Simulation summary

1. ZnCd4Se2S2Te in C2: Stillinger-Weber (force field) transverse speed of sound in a polycrystal 2.387 km/s, elastic Debye temperature 265.2 K
2. InNi2Cu in Cmcm: SevenNet-l3i5 (machine-learned potential) transverse speed of sound in a polycrystal 2.027 km/s, elastic Debye temperature 287.2 K
3. TaTi3Cu3 in P6mm: EAM (force field) transverse speed of sound in a polycrystal 2.024 km/s, elastic Debye temperature 274.7 K
4. Co10WMoTa4 in Fmmm: PET-OMat-S (machine-learned potential) transverse speed of sound in a polycrystal 2.676 km/s, elastic Debye temperature 380.8 K